Relaxed structures from a DFT study of a neutral Si atom on In's site in clean InAs(111)B-2×2

They can include metastable forms and reference structures, such as a clean host or a free molecule. Learned potentials proposed many of the starting structures, and made any amorphous part.

A slab (As72H18In59Si), relaxed in r2SCAN+rVV10 with the first 45 atoms held:
150
Lattice="14.8993 0 0 7.4496 12.9031 0 0 0 32.5" pbc="T T F"
H 13.459 0.086 6
H 0.794 1.204 6
H 8.095 3.011 6
H 6.009 4.388 6
H 8.244 5.505 6
H 15.544 7.312 6
H 13.459 8.689 6
H 15.694 9.806 6
H 8.095 11.613 6
As 0 0 6.51
As 7.45 4.301 6.51
As 14.899 8.602 6.51
H 7.45 0 7.4
H 3.725 2.151 7.4
H 11.175 2.151 7.4
H 14.899 4.301 7.4
H 3.725 6.452 7.4
H 11.175 6.452 7.4
H 7.45 8.602 7.4
H 11.175 10.753 7.4
H 18.624 10.753 7.4
In 0 0 9.15
In 7.45 0 9.15
In 3.725 2.151 9.15
In 11.175 2.151 9.15
In 7.45 4.301 9.15
In 14.899 4.301 9.15
In 3.725 6.452 9.15
In 11.175 6.452 9.15
In 7.45 8.602 9.15
In 14.899 8.602 9.15
In 11.175 10.753 9.15
In 18.624 10.753 9.15
As 2.483 0 10.028
As 9.933 0 10.028
As 6.208 2.151 10.028
As 13.658 2.151 10.028
As 2.483 4.301 10.028
As 9.933 4.301 10.028
As 6.208 6.452 10.028
As 13.658 6.452 10.028
As 9.933 8.602 10.028
As 17.383 8.602 10.028
As 6.208 10.753 10.028
As 13.658 10.753 10.028
In 9.916 0.004 12.631
In 17.378 4.303 12.634
In 9.916 8.603 12.631
In 2.456 0.002 12.674
In 13.679 2.143 12.661
In 6.231 2.164 12.661
In 9.906 4.303 12.677
In 6.231 6.443 12.661
In 13.678 6.463 12.661
In 17.355 8.604 12.674
In 13.673 10.733 12.664
In 6.223 10.776 12.664
As 4.97 0 13.504
As 12.399 0.013 13.501
As 4.968 4.304 13.502
As 12.418 4.303 13.516
As 4.97 8.606 13.504
As 12.399 8.594 13.501
As 8.695 2.143 13.579
As 16.146 2.165 13.567
As 16.145 6.441 13.568
As 8.695 6.464 13.578
As 8.692 10.744 13.567
As 16.142 10.766 13.567
In 12.401 0.025 16.111
In 4.988 4.305 16.111
In 12.401 8.585 16.111
In 4.976 0 16.153
In 8.683 2.141 16.216
In 16.139 2.166 16.202
In 12.431 4.305 16.168
In 16.139 6.444 16.202
In 8.682 6.47 16.215
In 4.976 8.61 16.153
In 8.682 10.75 16.202
In 16.131 10.764 16.202
As 14.861 0.008 17.019
As 3.749 2.176 17.008
As 3.749 6.434 17.009
As 14.861 8.603 17.019
As 11.192 10.732 17.008
As 18.642 10.782 17.007
As 11.179 2.159 17.06
As 7.444 4.306 17.071
As 14.896 4.306 17.13
As 11.179 6.452 17.06
As 7.436 8.612 17.131
As 14.886 12.902 17.13
In 3.75 2.238 19.631
In 3.75 6.379 19.632
In 14.811 8.629 19.639
In 11.233 10.7 19.631
In 18.682 10.821 19.63
In 22.261 12.89 19.64
In 11.215 2.09 19.69
In 7.363 4.309 19.698
In 11.215 6.529 19.689
In 14.915 4.307 19.782
In 7.432 8.628 19.782
In 14.882 12.891 19.782
As 2.48 0.008 20.189
As 17.379 8.61 20.188
As 9.93 4.31 20.446
As 9.938 8.627 20.643
As 17.388 12.895 20.643
As 13.664 2.143 20.655
As 6.187 2.156 20.654
As 2.499 4.309 20.692
As 6.186 6.461 20.656
As 13.664 6.473 20.652
As 13.644 10.745 20.704
As 21.094 10.775 20.703
In 2.48 0.005 22.736
In 17.378 8.609 22.735
Si 9.928 4.31 22.779
In 10.183 0.003 23.291
In 13.53 1.938 23.3
In 6.069 2.384 23.299
In 6.069 6.244 23.302
In 13.527 6.689 23.297
In 10.182 8.616 23.292
In 2.682 4.31 23.377
In 13.549 10.583 23.386
In 20.998 10.946 23.386
As 8.834 2.415 23.745
As 12.118 4.311 23.746
As 8.833 6.205 23.743
As 4.845 0.03 23.924
As 1.281 2.047 23.919
As 16.177 6.571 23.923
As 19.742 8.596 23.925
As 16.212 10.668 23.918
As 8.76 10.854 23.926
As 12.399 0.027 24.663
As 4.97 4.314 24.663
As 12.398 8.6 24.662
As 9.215 3.074 26.062
As 11.359 4.312 26.063
As 9.216 5.55 26.061
As 3.915 0.035 26.198
As 1.743 1.244 26.197
As 16.637 7.383 26.197
As 18.81 8.591 26.199
As 16.678 9.869 26.196
As 9.23 11.662 26.2

A slab (As72H18In59Si), relaxed in r2SCAN+rVV10 with the first 45 atoms held:
150
Lattice="14.8993 0 0 7.4496 12.9031 0 0 0 32.5" pbc="T T F"
H 13.459 0.086 6
H 0.794 1.204 6
H 8.095 3.011 6
H 6.009 4.388 6
H 8.244 5.505 6
H 15.544 7.312 6
H 13.459 8.689 6
H 15.694 9.806 6
H 8.095 11.613 6
As 0 0 6.51
As 7.45 4.301 6.51
As 14.899 8.602 6.51
H 7.45 0 7.4
H 3.725 2.151 7.4
H 11.175 2.151 7.4
H 14.899 4.301 7.4
H 3.725 6.452 7.4
H 11.175 6.452 7.4
H 7.45 8.602 7.4
H 11.175 10.753 7.4
H 18.624 10.753 7.4
In 0 0 9.15
In 7.45 0 9.15
In 3.725 2.151 9.15
In 11.175 2.151 9.15
In 7.45 4.301 9.15
In 14.899 4.301 9.15
In 3.725 6.452 9.15
In 11.175 6.452 9.15
In 7.45 8.602 9.15
In 14.899 8.602 9.15
In 11.175 10.753 9.15
In 18.624 10.753 9.15
As 2.483 0 10.028
As 9.933 0 10.028
As 6.208 2.151 10.028
As 13.658 2.151 10.028
As 2.483 4.301 10.028
As 9.933 4.301 10.028
As 6.208 6.452 10.028
As 13.658 6.452 10.028
As 9.933 8.602 10.028
As 17.383 8.602 10.028
As 6.208 10.753 10.028
As 13.658 10.753 10.028
In 9.913 0.006 12.633
In 17.363 4.304 12.631
In 9.914 8.606 12.632
In 13.679 2.142 12.66
In 6.233 2.161 12.662
In 9.904 4.302 12.677
In 6.232 6.445 12.661
In 13.684 6.464 12.664
In 17.356 8.602 12.677
In 13.682 10.742 12.66
In 6.233 10.765 12.663
In 9.903 12.9 12.678
As 4.97 -0.001 13.508
As 12.405 0.002 13.478
As 4.956 4.304 13.472
As 12.419 4.303 13.51
As 4.971 8.604 13.514
As 12.406 8.604 13.478
As 8.694 2.144 13.588
As 16.143 2.162 13.571
As 16.148 6.443 13.588
As 8.695 6.465 13.577
As 8.694 10.741 13.592
As 16.146 10.765 13.573
In 12.415 0.006 16.08
In 4.964 4.303 16.072
In 12.416 8.607 16.08
In 8.683 2.15 16.231
In 16.129 2.162 16.207
In 12.427 4.303 16.163
In 16.142 6.446 16.231
In 8.688 6.465 16.215
In 4.976 8.608 16.167
In 8.685 10.744 16.237
In 16.134 10.765 16.211
In 12.429 12.9 16.16
As 14.857 0.007 17.038
As 11.199 2.129 17.023
As 3.745 2.176 16.993
As 7.4 4.318 17.041
As 3.764 6.428 17.031
As 11.199 6.481 17.013
As 14.858 8.607 17.033
As 11.201 10.73 17.028
As 18.646 10.784 17.013
As 7.44 0 17.14
As 14.887 4.303 17.14
As 7.434 8.593 17.157
In 3.768 2.225 19.613
In 11.23 6.534 19.639
In 18.667 10.843 19.639
In 14.803 0.029 19.666
In 11.232 2.067 19.652
In 7.356 4.284 19.668
In 3.748 6.373 19.661
In 14.785 8.612 19.659
In 11.24 10.694 19.659
In 14.873 4.303 19.794
In 7.456 8.631 19.811
In 14.901 12.889 19.794
As 9.934 4.304 20.15
As 17.373 8.612 20.149
As 2.481 0.01 20.187
As 2.483 4.288 20.648
As 9.944 0.003 20.69
As 6.188 2.148 20.66
As 13.643 2.155 20.733
As 13.646 6.467 20.701
As 9.952 8.611 20.664
As 13.658 10.749 20.733
As 21.096 10.78 20.676
As 6.199 6.449 20.766
In 2.517 0.066 22.731
In 9.864 4.271 22.688
In 17.385 8.533 22.688
Si 6.139 6.346 23.177
In 6.13 2.388 23.315
In 2.709 4.362 23.304
In 10.097 8.644 23.329
In 21.044 10.927 23.339
In 13.536 1.989 23.418
In 13.482 6.647 23.372
In 13.565 10.573 23.419
In 17.621 12.857 23.363
As 8.541 6.354 23.756
As 4.947 8.434 23.764
As 4.859 0.064 23.948
As 1.339 2.095 23.94
As 8.747 2.227 23.905
As 16.164 6.548 23.903
As 16.279 10.568 23.946
As 8.782 10.927 23.914
As 12.176 4.338 23.953
As 5.121 4.596 24.396
As 12.345 8.607 24.674
As 19.882 12.859 24.674
As 8.887 5.579 26.081
As 18.994 8.348 26.085
As 3.929 0.04 26.219
As 1.778 1.283 26.215
As 9.067 3.103 26.168
As 11.127 4.488 26.186
As 16.762 7.262 26.166
As 16.926 9.738 26.183
As 9.225 11.698 26.199

A slab (As72H18In59Si), relaxed in r2SCAN+rVV10 with the first 45 atoms held:
150
Lattice="14.8993 0 0 7.4496 12.9031 0 0 0 32.5" pbc="T T F"
H 13.459 0.086 6
H 0.794 1.204 6
H 8.095 3.011 6
H 6.009 4.388 6
H 8.244 5.505 6
H 15.544 7.312 6
H 13.459 8.689 6
H 15.694 9.806 6
H 8.095 11.613 6
As 0 0 6.51
As 7.45 4.301 6.51
As 14.899 8.602 6.51
H 7.45 0 7.4
H 3.725 2.151 7.4
H 11.175 2.151 7.4
H 14.899 4.301 7.4
H 3.725 6.452 7.4
H 11.175 6.452 7.4
H 7.45 8.602 7.4
H 11.175 10.753 7.4
H 18.624 10.753 7.4
In 0 0 9.15
In 7.45 0 9.15
In 3.725 2.151 9.15
In 11.175 2.151 9.15
In 7.45 4.301 9.15
In 14.899 4.301 9.15
In 3.725 6.452 9.15
In 11.175 6.452 9.15
In 7.45 8.602 9.15
In 14.899 8.602 9.15
In 11.175 10.753 9.15
In 18.624 10.753 9.15
As 2.483 0 10.028
As 9.933 0 10.028
As 6.208 2.151 10.028
As 13.658 2.151 10.028
As 2.483 4.301 10.028
As 9.933 4.301 10.028
As 6.208 6.452 10.028
As 13.658 6.452 10.028
As 9.933 8.602 10.028
As 17.383 8.602 10.028
As 6.208 10.753 10.028
As 13.658 10.753 10.028
In 9.905 0.018 12.638
In 2.487 4.303 12.638
In 9.905 8.589 12.638
In 13.685 2.145 12.658
In 6.231 2.162 12.661
In 9.905 4.303 12.677
In 6.232 6.445 12.661
In 13.684 6.462 12.659
In 17.354 8.608 12.673
In 13.677 10.739 12.659
In 6.226 10.772 12.659
In 9.904 12.901 12.673
As 4.969 -0.001 13.502
As 12.401 0.011 13.473
As 4.983 4.305 13.514
As 12.42 4.304 13.506
As 4.97 8.608 13.501
As 12.4 8.598 13.473
As 1.251 2.165 13.566
As 8.683 2.162 13.608
As 8.683 6.445 13.609
As 16.15 6.442 13.566
As 8.692 10.74 13.568
As 16.143 10.77 13.568
In 12.413 0.003 16.074
In 4.964 4.306 16.124
In 12.413 8.61 16.074
In 16.124 2.164 16.201
In 12.436 4.306 16.156
In 16.124 6.446 16.201
In 4.975 8.617 16.15
In 8.69 10.756 16.203
In 16.14 10.757 16.203
In 12.425 12.897 16.151
In 8.683 2.143 16.255
In 8.683 6.469 16.256
As 14.857 0.005 17.021
As 11.199 2.137 17.011
As 3.741 2.17 16.991
As 3.741 6.443 16.993
As 11.199 6.475 17.009
As 14.857 8.606 17.02
As 11.196 10.73 17.014
As 18.646 10.785 17.013
As 14.892 4.305 17.134
As 7.436 8.617 17.125
As 14.887 12.896 17.123
As 7.404 4.305 17.219
In 14.803 0.008 19.649
In 11.166 2.073 19.634
In 3.8 2.289 19.609
Si 7.398 4.309 19.624
In 3.8 6.336 19.611
In 11.165 6.548 19.631
In 14.802 8.609 19.648
In 11.237 10.704 19.645
In 18.687 10.819 19.644
In 7.474 0.047 19.771
In 14.879 4.309 19.792
In 7.471 8.571 19.773
As 2.508 0.049 20.137
As 9.739 4.31 20.124
As 17.405 8.575 20.138
As 6.317 2.36 20.562
As 6.315 6.261 20.565
As 13.606 2.156 20.671
As 17.386 4.312 20.669
As 13.604 6.464 20.669
As 9.951 8.634 20.683
As 6.221 10.735 20.68
As 13.671 10.789 20.679
As 17.402 12.89 20.683
In 2.482 0.025 22.682
In 9.879 4.312 22.694
In 17.384 8.597 22.683
In 13.538 1.97 23.348
In 6.131 2.393 23.308
In 2.703 4.311 23.346
In 6.129 6.235 23.31
In 13.538 6.659 23.346
In 10.169 8.635 23.362
In 13.569 10.583 23.357
In 21.016 10.948 23.358
In 17.618 12.892 23.363
As 4.862 0.044 23.819
As 12.256 4.314 23.84
As 19.761 8.582 23.824
As 1.303 2.058 23.873
As 8.764 2.256 23.891
As 8.763 6.367 23.889
As 16.202 6.565 23.874
As 16.23 10.63 23.897
As 8.78 10.896 23.899
As 4.974 4.313 24.639
As 12.43 0.004 24.664
As 12.43 8.626 24.663
As 3.976 0.089 26.11
As 1.799 1.288 26.146
As 11.366 4.314 26.126
As 16.697 7.336 26.147
As 18.872 8.538 26.115
As 9.213 3.07 26.157
As 9.214 5.559 26.158
As 16.739 9.821 26.159
As 9.293 11.706 26.159

A slab (As72H18In59Si), relaxed in r2SCAN+rVV10 with the first 45 atoms held:
150
Lattice="14.8993 0 0 7.4496 12.9031 0 0 0 32.5" pbc="T T F"
H 13.459 0.086 6
H 0.794 1.204 6
H 8.095 3.011 6
H 6.009 4.388 6
H 8.244 5.505 6
H 15.544 7.312 6
H 13.459 8.689 6
H 15.694 9.806 6
H 8.095 11.613 6
As 0 0 6.51
As 7.45 4.301 6.51
As 14.899 8.602 6.51
H 7.45 0 7.4
H 3.725 2.151 7.4
H 11.175 2.151 7.4
H 14.899 4.301 7.4
H 3.725 6.452 7.4
H 11.175 6.452 7.4
H 7.45 8.602 7.4
H 11.175 10.753 7.4
H 18.624 10.753 7.4
In 0 0 9.15
In 7.45 0 9.15
In 3.725 2.151 9.15
In 11.175 2.151 9.15
In 7.45 4.301 9.15
In 14.899 4.301 9.15
In 3.725 6.452 9.15
In 11.175 6.452 9.15
In 7.45 8.602 9.15
In 14.899 8.602 9.15
In 11.175 10.753 9.15
In 18.624 10.753 9.15
As 2.483 0 10.028
As 9.933 0 10.028
As 6.208 2.151 10.028
As 13.658 2.151 10.028
As 2.483 4.301 10.028
As 9.933 4.301 10.028
As 6.208 6.452 10.028
As 13.658 6.452 10.028
As 9.933 8.602 10.028
As 17.383 8.602 10.028
As 6.208 10.753 10.028
As 13.658 10.753 10.028
In 9.913 0.007 12.629
In 17.362 4.299 12.629
In 9.911 8.605 12.632
In 13.679 2.147 12.658
In 6.229 2.159 12.659
In 9.899 4.32 12.684
In 6.234 6.448 12.661
In 13.686 6.464 12.659
In 17.376 8.604 12.684
In 13.687 10.745 12.658
In 6.232 10.761 12.662
In 9.898 12.889 12.684
As 12.406 0.003 13.464
As 4.957 4.304 13.464
As 12.418 4.307 13.507
As 12.406 8.605 13.464
As 12.418 12.901 13.507
As 8.694 2.148 13.57
As 1.245 2.158 13.57
As 16.151 6.444 13.571
As 8.685 6.485 13.611
As 4.993 8.604 13.55
As 8.684 10.724 13.612
As 16.151 10.765 13.57
In 12.412 0.01 16.062
In 4.963 4.301 16.062
In 12.42 8.607 16.062
In 4.984 0.012 16.158
In 8.692 2.137 16.207
In 16.141 2.172 16.206
In 12.434 4.298 16.158
In 16.128 6.446 16.207
In 4.977 8.607 16.215
In 16.129 10.766 16.206
In 8.689 6.463 16.261
In 8.688 10.75 16.262
As 14.855 0.012 17.013
As 11.2 2.128 17.011
As 3.75 2.183 17.009
As 7.406 4.298 17.011
As 3.746 6.423 17.003
As 11.207 6.482 17.001
As 14.858 8.607 17.02
As 11.207 10.731 17.002
As 18.645 10.792 17.002
As 7.442 0.004 17.137
As 14.892 4.305 17.137
As 7.445 8.606 17.334
In 11.242 2.049 19.64
In 3.794 2.271 19.637
In 7.382 4.355 19.63
In 3.8 6.431 19.624
In 11.172 6.537 19.622
In 14.765 8.61 19.645
In 11.167 10.684 19.624
In 18.701 10.794 19.623
In 22.279 12.864 19.632
In 7.445 0.008 19.796
In 14.896 4.309 19.796
Si 7.448 8.61 19.766
As 2.495 0.036 20.157
As 9.946 4.285 20.158
As 17.351 8.613 20.157
As 6.309 6.634 20.591
As 9.734 8.608 20.582
As 6.306 10.588 20.591
As 13.673 2.106 20.679
As 6.223 2.214 20.678
As 2.523 4.352 20.667
As 13.601 6.473 20.678
As 13.6 10.748 20.678
As 17.42 12.871 20.668
In 2.5 0.042 22.702
In 9.949 4.28 22.703
In 17.345 8.613 22.701
In 2.703 4.333 23.346
In 6.133 6.338 23.322
In 10.077 8.614 23.314
In 21.03 10.896 23.32
In 17.603 12.896 23.346
In 13.561 1.961 23.356
In 6.111 2.368 23.355
In 13.526 6.648 23.355
In 13.527 10.582 23.356
As 4.841 0.03 23.901
As 1.317 2.064 23.898
As 8.765 2.26 23.902
As 12.291 4.297 23.903
As 8.769 6.327 23.876
As 16.185 6.579 23.9
As 19.707 8.616 23.878
As 16.187 10.65 23.896
As 8.767 10.9 23.878
As 4.991 4.369 24.6
As 12.349 8.616 24.601
As 19.89 12.865 24.602
As 3.919 0.018 26.172
As 1.765 1.26 26.171
As 9.214 3.067 26.173
As 11.367 4.31 26.174
As 9.214 5.555 26.161
As 16.657 7.374 26.171
As 18.812 8.615 26.161
As 16.659 9.861 26.17
As 9.215 11.675 26.16

A slab (As72H18In59Si), relaxed in r2SCAN+rVV10 with the first 45 atoms held:
150
Lattice="14.8993 0 0 7.4496 12.9031 0 0 0 32.5" pbc="T T F"
H 13.459 0.086 6
H 0.794 1.204 6
H 8.095 3.011 6
H 6.009 4.388 6
H 8.244 5.505 6
H 15.544 7.312 6
H 13.459 8.689 6
H 15.694 9.806 6
H 8.095 11.613 6
As 0 0 6.51
As 7.45 4.301 6.51
As 14.899 8.602 6.51
H 7.45 0 7.4
H 3.725 2.151 7.4
H 11.175 2.151 7.4
H 14.899 4.301 7.4
H 3.725 6.452 7.4
H 11.175 6.452 7.4
H 7.45 8.602 7.4
H 11.175 10.753 7.4
H 18.624 10.753 7.4
In 0 0 9.15
In 7.45 0 9.15
In 3.725 2.151 9.15
In 11.175 2.151 9.15
In 7.45 4.301 9.15
In 14.899 4.301 9.15
In 3.725 6.452 9.15
In 11.175 6.452 9.15
In 7.45 8.602 9.15
In 14.899 8.602 9.15
In 11.175 10.753 9.15
In 18.624 10.753 9.15
As 2.483 0 10.028
As 9.933 0 10.028
As 6.208 2.151 10.028
As 13.658 2.151 10.028
As 2.483 4.301 10.028
As 9.933 4.301 10.028
As 6.208 6.452 10.028
As 13.658 6.452 10.028
As 9.933 8.602 10.028
As 17.383 8.602 10.028
As 6.208 10.753 10.028
As 13.658 10.753 10.028
In 17.357 4.306 12.629
In 9.917 8.612 12.646
In 17.368 12.899 12.628
In 2.463 0.013 12.672
In 13.686 2.139 12.657
In 6.228 2.157 12.656
In 9.912 4.3 12.692
In 6.226 6.449 12.676
In 13.69 6.465 12.656
In 17.348 8.606 12.671
In 6.228 10.774 12.655
In 13.685 10.754 12.658
As 4.971 0.004 13.512
As 12.406 0.006 13.474
As 4.957 4.303 13.46
As 12.424 4.306 13.496
As 12.41 8.606 13.459
As 19.867 8.611 13.493
As 8.694 2.141 13.56
As 16.146 2.166 13.575
As 16.147 6.445 13.576
As 8.694 10.752 13.557
As 16.145 10.766 13.575
As 8.694 6.469 13.736
In 12.374 4.303 16.142
In 4.997 4.362 16.056
In 5.001 8.563 16.138
In 12.351 8.608 16.056
In 19.878 12.886 16.076
In 4.991 0.029 16.166
In 8.719 2.192 16.192
In 16.14 2.169 16.217
In 16.111 6.448 16.216
Si 8.687 6.468 16.16
In 8.716 10.704 16.188
In 16.133 10.766 16.217
As 7.525 4.494 16.929
As 10.978 6.479 16.919
As 11.212 2.111 17.015
As 3.781 2.227 16.999
As 3.73 6.434 17.016
As 7.548 8.424 17.027
As 14.806 8.601 17.01
As 18.672 10.748 16.999
As 11.208 10.751 17.016
As 7.431 12.869 17.01
As 7.461 0.05 17.124
As 14.844 4.313 17.124
In 11.238 2.059 19.649
In 3.781 2.26 19.633
In 7.383 4.364 19.612
In 3.761 6.382 19.649
In 11.163 6.543 19.605
In 14.782 8.615 19.641
In 11.232 10.696 19.649
In 18.679 10.832 19.632
In 22.258 12.901 19.64
In 7.454 0.023 19.785
In 14.882 4.311 19.786
In 7.477 8.56 19.752
As 2.49 0.025 20.133
As 9.943 4.293 20.147
As 17.364 8.613 20.133
As 6.223 2.21 20.628
As 13.605 6.471 20.629
As 6.222 10.734 20.625
As 13.661 2.138 20.679
As 17.381 4.313 20.667
As 6.192 6.452 20.677
As 9.95 8.623 20.667
As 13.657 10.766 20.677
As 17.4 12.9 20.667
In 2.49 0.019 22.682
In 9.936 4.306 22.696
In 17.37 8.612 22.681
In 10.157 0.005 23.35
In 6.107 2.371 23.325
In 2.697 4.316 23.35
In 13.527 6.654 23.325
In 21.008 10.935 23.322
In 13.551 1.963 23.36
In 6.096 6.275 23.367
In 10.151 8.613 23.359
In 13.545 10.579 23.359
As 4.844 0.025 23.862
As 1.31 2.048 23.879
As 8.76 2.271 23.88
As 12.286 4.307 23.881
As 8.757 6.346 23.876
As 16.19 6.575 23.862
As 19.723 8.609 23.87
As 16.204 10.649 23.877
As 8.765 10.882 23.868
As 4.962 4.308 24.65
As 19.876 12.889 24.637
As 12.416 8.611 24.651
As 3.932 0.023 26.137
As 1.772 1.255 26.149
As 16.644 7.367 26.138
As 18.807 8.601 26.143
As 16.658 9.854 26.148
As 9.231 11.671 26.142
As 9.214 3.068 26.153
As 11.369 4.313 26.153
As 9.215 5.557 26.151

A slab (As72H18In59Si), relaxed in r2SCAN+rVV10 with the first 45 atoms held:
150
Lattice="14.8993 0 0 7.4496 12.9031 0 0 0 32.5" pbc="T T F"
H 13.459 0.086 6
H 0.794 1.204 6
H 8.095 3.011 6
H 6.009 4.388 6
H 8.244 5.505 6
H 15.544 7.312 6
H 13.459 8.689 6
H 15.694 9.806 6
H 8.095 11.613 6
As 0 0 6.51
As 7.45 4.301 6.51
As 14.899 8.602 6.51
H 7.45 0 7.4
H 3.725 2.151 7.4
H 11.175 2.151 7.4
H 14.899 4.301 7.4
H 3.725 6.452 7.4
H 11.175 6.452 7.4
H 7.45 8.602 7.4
H 11.175 10.753 7.4
H 18.624 10.753 7.4
In 0 0 9.15
In 7.45 0 9.15
In 3.725 2.151 9.15
In 11.175 2.151 9.15
In 7.45 4.301 9.15
In 14.899 4.301 9.15
In 3.725 6.452 9.15
In 11.175 6.452 9.15
In 7.45 8.602 9.15
In 14.899 8.602 9.15
In 11.175 10.753 9.15
In 18.624 10.753 9.15
As 2.483 0 10.028
As 9.933 0 10.028
As 6.208 2.151 10.028
As 13.658 2.151 10.028
As 2.483 4.301 10.028
As 9.933 4.301 10.028
As 6.208 6.452 10.028
As 13.658 6.452 10.028
As 9.933 8.602 10.028
As 17.383 8.602 10.028
As 6.208 10.753 10.028
As 13.658 10.753 10.028
In 17.367 4.304 12.648
In 9.916 8.611 12.627
In 17.365 12.9 12.627
In 13.672 2.145 12.656
In 6.225 2.165 12.678
In 9.914 4.303 12.669
In 6.226 6.443 12.677
In 13.671 6.463 12.657
In 17.349 8.613 12.669
In 13.683 10.741 12.656
In 6.232 10.769 12.656
In 9.9 12.897 12.669
As 4.965 0.002 13.492
As 12.404 0.003 13.47
As 12.42 4.304 13.509
As 12.405 8.606 13.47
As 19.864 8.605 13.492
As 8.694 2.145 13.555
As 16.144 2.161 13.555
As 16.143 6.446 13.556
As 8.695 6.463 13.555
As 8.691 10.742 13.573
As 16.142 10.768 13.573
As 4.955 4.305 13.676
In 12.411 0.005 16.073
In 5.005 0.05 16.136
Si 4.963 4.305 16.076
In 5.004 8.562 16.137
In 12.41 8.608 16.073
In 8.628 2.14 16.185
In 16.158 2.218 16.185
In 12.403 4.307 16.162
In 16.158 6.397 16.186
In 8.626 6.472 16.185
In 8.693 10.766 16.211
In 16.143 10.751 16.212
As 3.847 2.359 16.928
As 7.204 4.306 16.937
As 3.846 6.255 16.928
As 14.882 0.045 16.998
As 11.149 2.134 16.989
As 11.147 6.481 16.988
As 14.881 8.571 16.999
As 18.663 10.746 16.989
As 11.214 10.773 16.99
As 14.87 4.308 17.137
As 7.444 8.623 17.137
As 14.894 12.894 17.138
In 14.801 0.025 19.628
In 11.202 2.077 19.622
In 3.796 2.291 19.614
In 7.29 4.31 19.621
In 3.795 6.333 19.614
In 11.203 6.546 19.621
In 14.801 8.596 19.629
In 11.23 10.694 19.623
In 18.679 10.832 19.621
In 7.444 0 19.799
In 14.88 4.31 19.799
In 7.444 8.62 19.798
As 2.498 0.047 20.076
As 9.883 4.312 20.076
As 17.397 8.577 20.077
As 13.628 2.15 20.663
As 6.198 2.164 20.679
As 17.381 4.312 20.671
As 6.197 6.457 20.679
As 13.628 6.471 20.662
As 9.946 8.626 20.652
As 13.653 10.738 20.665
As 21.102 10.787 20.662
As 17.396 12.9 20.653
In 2.494 0.041 22.637
In 9.889 4.31 22.637
In 17.393 8.582 22.638
In 10.15 0.002 23.335
In 13.53 1.972 23.343
In 13.529 6.654 23.343
In 10.149 8.621 23.334
In 13.546 10.565 23.345
In 20.995 10.965 23.342
In 6.089 2.355 23.366
In 2.695 4.313 23.36
In 6.09 6.273 23.366
As 12.252 4.313 23.827
As 16.212 10.629 23.825
As 8.762 10.898 23.825
As 4.83 0.009 23.859
As 1.296 2.049 23.855
As 8.75 2.271 23.858
As 8.75 6.352 23.854
As 16.195 6.576 23.859
As 19.73 8.617 23.858
As 12.406 0.012 24.652
As 4.955 4.314 24.665
As 12.404 8.614 24.652
As 3.906 0.009 26.127
As 1.751 1.251 26.125
As 9.211 3.071 26.126
As 11.365 4.314 26.107
As 9.214 5.559 26.124
As 16.654 7.378 26.128
As 18.81 8.621 26.126
As 16.657 9.864 26.107
As 9.203 11.668 26.106
